DFT results

Calculations on perovskite BaTiO3 with 2 Na for Ba and 2 Ta for Ti in 8 formula units (one quasi-random cell, stress-free) with DFT (PBEsol) (remark: not checked against measurements) yield a ΔE_f w.r.t. 0.75 BaTiO3 + 0.25 NaTaO3 (both perovskite) of 66.8 meV per formula unit.